Computed values

According to r2SCAN with spin–orbit coupling, rhombohedral Sc3InS6 (R3) has a undoped Seebeck coefficient with scattering by density of states (900 K) of 117 μV/K. According to r2SCAN with spin–orbit coupling, half-Heusler HoNiBi (remark: The undoped crystal's own electrons and holes change the coefficient by 10 μV/K or more up to 10¹⁸ per cm³ at 300 K, up to 10¹⁹ at 600 K and up to 10²⁰ at 900 K, and the second set's often at heavier doping and lower temperature too. Those values, of which some even have their sign reversed, hang on the gap, and on giving electrons and holes the same relaxation time. In the DFT code and without spin-orbit coupling, HSE06 gives these bands a gap of 0.30 eV) has a undoped Seebeck coefficient with scattering by density of states (300 K) of 377 μV/K, a undoped Seebeck coefficient with scattering by density of states (600 K) of 195 μV/K and a undoped Seebeck coefficient with scattering by density of states (900 K) of 130 μV/K.